With DFT-PBE, we obtain for MnGa4 (Im-3m) a ΔHf of -0.18 eV atom⁻¹.

Calculations on HfSi7C4Ge4 (No. 156) with LAK (remark: doubtful: it includes the strain energy of another functional's geometry) yield a ΔHf of 0.31 eV atom⁻¹.

Calculations on Cd2SeTe (P3m1) (-0.8% biaxial strain in the (0001) plane) with DFT-PBEsol yield an elastic strain energy of 1.090 meV per atom and a mean in-plane normal stress in the tension-positive convention of -0.632 GPa.

With DFT-r2SCAN, we obtain for WMoN2 (Pmm2) (-1% uniaxial strain along [100]) a cell volume per atom of 10.1 Å^3/atom.

Calculations on HfVO4 (P21/c) with PBEsol+U yield a magnetic moment of 0.17 Bohr magnetons per atom.

Calculations on Mn2SSe (No. 12) (uniaxial strain ∥ [001]: +1.6%) with DFT-HSE06 yield a computed energy gap of 2.32 eV.

Calculations on SrNi2BiP (No. 107) with DFT-r2SCAN yield a ΔHf of -0.57 eV atom⁻¹.

With DFT-PBEsol, we obtain for BaSc2ZrO6 (No. 123) (using the BaAl2ZrO6 cell parameters) a conduction-band effective mass of 0.56 mₑ.